Simulation summary

Formula; Symmetry; Method; Remark; E_f [eV per atom]
Rb2KNaAu4Se2S2; #44; DFT (PBEsol); -; -0.65
SiGe3S4Se4; #1; SCAN; doubtful: it includes the strain energy of another functional's geometry; -0.40